1. single H2 molecule on a suspended graphene membrane with a nanopore left by one missing six-membered ring and 6 nitrogen atoms replacing the rim carbons: transition-state theory on RPBE-D3(0) on r2SCAN+rVV10 geometries (remark: not checked against measurements; the molecule can also react with the sheet; rough, by a factor of ten or more; no tunnelling) base-10 logarithm of the membrane-crossing rate per opening in s⁻¹ from the gas phase at 1 bar and 25 °C 4.3, base-10 logarithm of the membrane-crossing rate per opening in s⁻¹ from the gas phase at 1 bar and 400 °C 6.3